Pt2SSe3 [P3m1] by LDA -> DOS near EF (about ±0.4 eV) 0.252 states/eV per atom
KF [Fm-3m], (001) surface, 5.3 Å film by HSE06@PBE -> EA 0.71 eV
h-MgO [P63/mmc], (10-10) surface, 12.1 Å film by LDA -> calculated band gap 3.06 eV [measured: bulk MgO (Fm-3m): band gap 7.6 eV]
BaSrHf₂O₆ [I4̄2m, no. 121], (100)-oriented surface, thickness t = 11.7 Å by vdW-DF-C09 -> EA 1.95 eV
CaFe2PAs [I4mm], (100) surface, 3.8 Å film by LDA (remark: doubtful) -> DOS near EF (about ±0.2 eV) 1.311 states/eV per atom
RhCo, (100) film, about 8 Å thick ({0001} on the underlying hexagonal axes), with Al for the outermost Co by AM05 -> DOS near EF (about ±0.2 eV) 1.151 states/eV per atom, spin polarization P close to the Fermi level -24.58 %, maximum local spin moment 1.600 Bohr magnetons
ordered TaTe₁.₂₅S₀.₇₅, 2D slab by LDA (remark: doubtful) -> workfunction 5.21 eV
Mg₂SnSiN₄ [Pm, no. 6] by LDA (remark: doubtful: it includes the strain energy of another functional's geometry) -> ΔE_mix vs. P3m1 MgSiN₂ and P3m1 MgSnN₂ -4.301 meV/atom
4H-copper, (101̄0)-oriented surface, thickness t = 8.9 Å by EAM (force field) -> γ_surf 1.58 J/m² [measured: Cu (Fm-3m): mean surface energy 1.67 J/m²]
zirconium oxide [Pnma, no. 62], (010)-oriented surface, thickness t = 6.8 Å by rigid-ion Morse (force field) -> γ_surf 2.49 J/m² [measured: ZrO2 (monoclinic, P21/c): mean surface energy 3.4 J/m² (surface enthalpy, anhydrous surface, averaged over facets, calorimetry on nanoparticles)]
GST225 [Cm, no. 8], (010)-oriented surface, thickness t = 12.0 Å by HSE06 -> calculated minimum direct band gap 0.885 eV [measured: bulk Ge2Sb2Te5 (hexagonal, P-3m1): optical gap 0.5 eV]
SnGe [P-6m2] by PBE -> volume per atom 29.9 Å³ per atom
Sr₂PbBaHF₇ [Pm, no. 6] by PBEsol -> mean separation ⟨d⟩ between strontium and its 8 closest neighbors 2.523 Å, mean separation ⟨d⟩ between lead and its 8 closest neighbors 2.569 Å
YIn₃Ga₃AlN₈ [Pm, no. 6] by PBE -> volume per atom 14.0 Å³ per atom
NbMoCr₂N₂ [P4mm, no. 99], (110)-oriented surface, thickness t = 4.2 Å by LDA (remark: doubtful) -> DOS near EF (about ±0.2 eV) 1.002 states/eV per atom
InBP₂ [P3m1, no. 156], Zn replacing In, substituted fraction x = 1/9 by PBEsol (remark: doubtful: the average over energy may be far from the value at the Fermi level itself, and can even change the other way) -> DOS near EF (about ±0.4 eV) 0.148 states/eV per atom
MgZn₂O₃ [Cmc2₁, no. 36], neutral vacancy on the O sublattice (site 3 of 3), 24 atoms/cell by PBE -> mean radial displacement of the defect's first coordination shell (positive outward) -0.114 Å, maximum host-atom displacement 0.202 Å
CaMgF₄ [P4/mmm, no. 123] by PBE -> a-axis lattice constant 3.707 Å, c-axis length 5.318 Å
ScLuAl₂O₆ [P3̄m1, no. 164], Cl replacing O (site 1 of 3), substituted fraction x = 1/18 by PBE+rVV10L (remark: doubtful: it includes the strain energy of another functional's geometry) -> substitution energy E_sub 5.60 eV
GeSiO4 [P21/c], (010) surface, 8.7 Å film by r²SCAN+D3(BJ)-ATM -> γ_surf 1.41 J/m²
Mo2S2SeTe [P3m1], neutral Mo vacancy (next to 3 S and 3 Se), 24-atom cell by LDA -> net magnetic moment of the simulation cell (spin only) 0.002 Bohr magnetons, maximum local spin moment 0.000 Bohr magnetons
ordered Hf₀.₅Ti₀.₅S₃, 2D slab by r2SCAN (remark: doubtful) -> EA 4.90 eV
Ta₃Al₅ [P4/mmm, no. 123], Ge replacing Al (next to 6 Al and 6 Ta), substituted fraction x = 1/20 by PBE -> DOS near EF (about ±0.4 eV) 0.467 states/eV per atom
InAlO₃ [R3m, no. 160] by HSE06+D3(BJ)-ATM -> calculated band gap 3.66 eV